With DFT-r2SCAN, we obtain for a defect pair of a F substitutional on O and an Al substitutional on Zr in monoclinic Hf1 O4 Zr1 (space group Pc) (polar orthorhombic, layer-by-layer Hf/Zr ordering on (001), defect charge 0, O site (nearest neighbors: 2 Zr at 2.04–2.16 Å, 1 Hf at 2.13 Å)) (remark: such values missed their lab check, which had only other elements) a ΔEB(Zr 3d) w.r.t. perfect bulk (initial-state approx., 1 atom, 3.2 Å from defect center) of 0.14 eV and a ΔEB(Zr 3d) w.r.t. perfect bulk (initial-state approx., 1 atom, 3.9 Å from defect center) of -0.31 eV.

With DFT-r2SCAN, we obtain for a Cl substitutional on O in baddeleyite (ZrO2) (O site (3 × Zr, 2.05–2.16 Å), q = -1) (remark: such values missed their lab check, which had only other elements) a ΔEB(Zr 3d) w.r.t. perfect bulk (initial-state approx., 1 atom, 4.0 Å from defect center) of -0.24 eV, a ΔEB(Zr 3d) w.r.t. perfect bulk (initial-state approx., 1 atom, 4.6 Å from defect center) of -0.30 eV, a ΔEB(Zr 3d) w.r.t. perfect bulk (initial-state approx., 1 atom, 5.2 Å from defect center) of -0.53 eV and a ΔEB(Zr 3d) w.r.t. perfect bulk (initial-state approx., 1 atom, 5.3 Å from defect center) of -0.74 eV.